trigonal SnMo₃S₂Se₄Te₂ [P3m1]
functional: GAM
density of states within about 0.4 eV of the Fermi level: 0.224 states/eV per atom

rhombohedral VTi₅ZrN₇ [R3m]
functional: r²SCAN
density of states within about 0.4 eV of the Fermi level: 0.459 states/eV per atom

orthorhombic Pb₃VN₃ [Cmcm]
functional: r²SCAN
density of states within about 0.4 eV of the Fermi level: 0.288 states/eV per atom

In3Ga3NSb5 [Pmm2]
functional: r²SCAN
density of states within about 0.4 eV of the Fermi level: 0.415 states/eV per atom